Computed values

Calculations on chromium selenide (Cr₇Se₈) (C2/m) with r²SCAN yield a d ln M/d ln V of 0.30 and a bulk modulus of 77.6 GPa. Calculations on calcium manganese rhodium phosphide (CaMnRhP₂) (I4̄m2) with r²SCAN yield a d ln M/d ln V of 0.81 and a bulk modulus of 107 GPa. With r²SCAN, we obtain for manganese cobalt gallium germanide (Mn₂Co₄GaGe) (R3̄m) a d ln M/d ln V of 0.57 and a bulk modulus of 202 GPa. With r²SCAN, we obtain for Zr4Mn2In5 (P2/m) a d ln M/d ln V of 1.17 and a bulk modulus of 86.9 GPa.